First-principles data

formula, case, method, remark, result
gaseous SiCl(OH), name: chloro(hydroxo)silicon, G0W0@ωB97X-D3(BJ)//ωB97X-D3(BJ), not checked against measurements, "binding energy of occupied level 7 (counted from the highest, with levels of like energy grouped) 25.1 eV; binding energy of occupied level 8 (counted from the highest, with levels of like energy grouped) 32.2 eV"
gaseous LaCl3(OH2), name: aquatrichlorolanthanum, G0W0@ωB97X-D3(BJ)//ωB97X-D3(BJ), not checked against measurements, "binding energy of occupied level 7 (counted from the highest, with levels of like energy grouped) 21.3 eV; binding energy of occupied level 8 (counted from the highest, with levels of like energy grouped) 23.0 eV; binding energy of occupied level 9 (counted from the highest, with levels of like energy grouped) 23.6 eV; binding energy of occupied level 10 (counted from the highest, with levels of like energy grouped) 26.9 eV; binding energy of occupied level 11 (counted from the highest, with levels of like energy grouped) 27.1 eV; binding energy of occupied level 12 (counted from the highest, with levels of like energy grouped) 35.0 eV"
gaseous AuCl2, name: gold dichloride, G0W0@ωB97X-D3(BJ)//ωB97X-D3(BJ), not checked against measurements, "binding energy of occupied level 7 (counted from the highest, with levels of like energy grouped) 12.7 eV; binding energy of occupied level 8 (counted from the highest, with levels of like energy grouped) 12.9 eV; binding energy of occupied level 9 (counted from the highest, with levels of like energy grouped) 13.0 eV; binding energy of occupied level 10 (counted from the highest, with levels of like energy grouped) 13.2 eV; binding energy of occupied level 11 (counted from the highest, with levels of like energy grouped) 13.4 eV; binding energy of occupied level 12 (counted from the highest, with levels of like energy grouped) 14.5 eV"
gaseous Si(vinyl)2, name: divinylsilicon, G0W0@ωB97X-D3(BJ)//ωB97X-D3(BJ), -, "binding energy of occupied level 7 (counted from the highest, with levels of like energy grouped) 15.1 eV; binding energy of occupied level 8 (counted from the highest, with levels of like energy grouped) 16.0 eV; binding energy of occupied level 9 (counted from the highest, with levels of like energy grouped) 16.7 eV; binding energy of occupied level 10 (counted from the highest, with levels of like energy grouped) 18.8 eV; binding energy of occupied level 11 (counted from the highest, with levels of like energy grouped) 19.6 eV"
gaseous CuCp(SMe2), name: (cyclopentadienyl)(dimethyl sulfide)copper, G0W0@ωB97X-D3(BJ)//ωB97X-D3(BJ), not checked against measurements, "binding energy of occupied level 7 (counted from the highest, with levels of like energy grouped) 12.3 eV; binding energy of occupied level 8 (counted from the highest, with levels of like energy grouped) 12.9 eV; binding energy of occupied level 9 (counted from the highest, with levels of like energy grouped) 12.9 eV; binding energy of occupied level 10 (counted from the highest, with levels of like energy grouped) 13.6 eV; binding energy of occupied level 11 (counted from the highest, with levels of like energy grouped) 15.0 eV; binding energy of occupied level 12 (counted from the highest, with levels of like energy grouped) 15.4 eV"
gaseous InMe(OSiH3), name: methyl(siloxo)indium, G0W0@ωB97X-D3(BJ)//ωB97X-D3(BJ), not checked against measurements, "binding energy of occupied level 7 (counted from the highest, with levels of like energy grouped) 12.8 eV; binding energy of occupied level 8 (counted from the highest, with levels of like energy grouped) 14.0 eV; binding energy of occupied level 9 (counted from the highest, with levels of like energy grouped) 14.4 eV; binding energy of occupied level 10 (counted from the highest, with levels of like energy grouped) 14.4 eV; binding energy of occupied level 11 (counted from the highest, with levels of like energy grouped) 14.5 eV; binding energy of occupied level 12 (counted from the highest, with levels of like energy grouped) 17.3 eV"
gaseous ZrF(NMe2)2, name: bis(dimethylamido)fluorozirconium, G0W0@ωB97X-D3(BJ)//ωB97X-D3(BJ), not checked against measurements, "binding energy of occupied level 7 (counted from the highest, with levels of like energy grouped) 13.4 eV; binding energy of occupied level 8 (counted from the highest, with levels of like energy grouped) 13.8 eV; binding energy of occupied level 9 (counted from the highest, with levels of like energy grouped) 14.0 eV; binding energy of occupied level 10 (counted from the highest, with levels of like energy grouped) 14.0 eV; binding energy of occupied level 11 (counted from the highest, with levels of like energy grouped) 14.1 eV; binding energy of occupied level 12 (counted from the highest, with levels of like energy grouped) 15.2 eV"
gaseous ZrCl2(OMe)2, name: dichlorodimethoxozirconium, G0W0@ωB97X-D3(BJ)//ωB97X-D3(BJ), not checked against measurements, "binding energy of occupied level 7 (counted from the highest, with levels of like energy grouped) 12.7 eV; binding energy of occupied level 8 (counted from the highest, with levels of like energy grouped) 15.9 eV; binding energy of occupied level 9 (counted from the highest, with levels of like energy grouped) 16.1 eV; binding energy of occupied level 10 (counted from the highest, with levels of like energy grouped) 22.5 eV; binding energy of occupied level 11 (counted from the highest, with levels of like energy grouped) 23.9 eV; binding energy of occupied level 12 (counted from the highest, with levels of like energy grouped) 30.6 eV"
gaseous TiCp, name: (cyclopentadienyl)titanium, G0W0@ωB97X-D3(BJ)//ωB97X-D3(BJ), not checked against measurements; a ground state's spin is unsure, "binding energy of occupied level 7 (counted from the highest, with levels of like energy grouped) 14.0 eV; binding energy of occupied level 8 (counted from the highest, with levels of like energy grouped) 17.8 eV; binding energy of occupied level 9 (counted from the highest, with levels of like energy grouped) 18.3 eV; binding energy of occupied level 10 (counted from the highest, with levels of like energy grouped) 22.8 eV; binding energy of occupied level 11 (counted from the highest, with levels of like energy grouped) 27.2 eV"
gaseous V(vinyl)4, name: tetravinylvanadium, G0W0@ωB97X-D3(BJ)//ωB97X-D3(BJ), not checked against measurements, "binding energy of occupied level 7 (counted from the highest, with levels of like energy grouped) 10.4 eV; binding energy of occupied level 8 (counted from the highest, with levels of like energy grouped) 10.4 eV; binding energy of occupied level 9 (counted from the highest, with levels of like energy grouped) 10.5 eV; binding energy of occupied level 10 (counted from the highest, with levels of like energy grouped) 13.7 eV; binding energy of occupied level 11 (counted from the highest, with levels of like energy grouped) 14.0 eV; binding energy of occupied level 12 (counted from the highest, with levels of like energy grouped) 15.4 eV"
gaseous ZrBr2, name: zirconium dibromide, G0W0@ωB97X-D3(BJ)//ωB97X-D3(BJ), not checked against measurements, "binding energy of occupied level 7 (counted from the highest, with levels of like energy grouped) 23.4 eV; binding energy of occupied level 8 (counted from the highest, with levels of like energy grouped) 23.7 eV; binding energy of occupied level 9 (counted from the highest, with levels of like energy grouped) 37.0 eV; binding energy of occupied level 10 (counted from the highest, with levels of like energy grouped) 38.2 eV"
gaseous SeO2Cl2, name: dichlorodioxoselenium, G0W0@ωB97X-D3(BJ)//ωB97X-D3(BJ), -, "binding energy of occupied level 7 (counted from the highest, with levels of like energy grouped) 14.0 eV; binding energy of occupied level 8 (counted from the highest, with levels of like energy grouped) 16.2 eV; binding energy of occupied level 9 (counted from the highest, with levels of like energy grouped) 16.9 eV; binding energy of occupied level 10 (counted from the highest, with levels of like energy grouped) 17.4 eV"
gaseous ZrMeF, name: fluoro(methyl)zirconium, G0W0@ωB97X-D3(BJ)//ωB97X-D3(BJ), not checked against measurements; a ground state's spin is unsure, "binding energy of occupied level 7 (counted from the highest, with levels of like energy grouped) 14.8 eV; binding energy of occupied level 8 (counted from the highest, with levels of like energy grouped) 21.5 eV; binding energy of occupied level 9 (counted from the highest, with levels of like energy grouped) 33.9 eV; binding energy of occupied level 10 (counted from the highest, with levels of like energy grouped) 36.1 eV; binding energy of occupied level 11 (counted from the highest, with levels of like energy grouped) 37.3 eV; binding energy of occupied level 12 (counted from the highest, with levels of like energy grouped) 38.2 eV"
gaseous Si(NMe2)2(OMe), name: bis(dimethylamido)(methoxo)silicon, G0W0@ωB97X-D3(BJ)//ωB97X-D3(BJ), not checked against measurements, "binding energy of occupied level 7 (counted from the highest, with levels of like energy grouped) 11.7 eV; binding energy of occupied level 8 (counted from the highest, with levels of like energy grouped) 12.3 eV; binding energy of occupied level 9 (counted from the highest, with levels of like energy grouped) 13.1 eV; binding energy of occupied level 10 (counted from the highest, with levels of like energy grouped) 13.4 eV; binding energy of occupied level 11 (counted from the highest, with levels of like energy grouped) 13.8 eV; binding energy of occupied level 12 (counted from the highest, with levels of like energy grouped) 14.7 eV"
gaseous MoH2F3, name: trifluorodihydridomolybdenum, G0W0@ωB97X-D3(BJ)//ωB97X-D3(BJ), not checked against measurements, "binding energy of occupied level 7 (counted from the highest, with levels of like energy grouped) 15.3 eV; binding energy of occupied level 8 (counted from the highest, with levels of like energy grouped) 15.8 eV; binding energy of occupied level 9 (counted from the highest, with levels of like energy grouped) 16.2 eV; binding energy of occupied level 10 (counted from the highest, with levels of like energy grouped) 16.5 eV; binding energy of occupied level 11 (counted from the highest, with levels of like energy grouped) 16.9 eV; binding energy of occupied level 12 (counted from the highest, with levels of like energy grouped) 36.2 eV"
gaseous ReCl5, name: rhenium pentachloride, G0W0@ωB97X-D3(BJ)//ωB97X-D3(BJ), not checked against measurements, "binding energy of occupied level 7 (counted from the highest, with levels of like energy grouped) 13.5 eV; binding energy of occupied level 8 (counted from the highest, with levels of like energy grouped) 14.1 eV; binding energy of occupied level 9 (counted from the highest, with levels of like energy grouped) 14.3 eV; binding energy of occupied level 10 (counted from the highest, with levels of like energy grouped) 14.9 eV; binding energy of occupied level 11 (counted from the highest, with levels of like energy grouped) 14.9 eV; binding energy of occupied level 12 (counted from the highest, with levels of like energy grouped) 15.2 eV"